DFT results

Q: What does r2SCAN+U give for barium iron iridium oxide (BaFeIrO6) [P312, No. 149]?
A: The atomic volume is 14.9 Å³/atom.

Task: estimate the r2SCAN+U result for barium cobalt platinum oxide (Ba2CoPtO6) [P-3m1, No. 164].
Answer: atomic volume 14.2 Å³/atom

Task: estimate the r²SCAN result for CaTa4O8 [Cm].
Answer: atomic volume 12.2 Å³/atom

Q: What does r2SCAN+rVV10 give for platinum tin sulfide (Pt2SnS6) [C2/m, No. 12]?
A: The atomic volume is 20.6 Å³/atom.